Formula  Space group  Method  Lattice parameter along the a axis [Å]  Cell length c [Å]
Ba2 S2 Se2 Ta1  No. 139  r2SCAN  4.818  16.46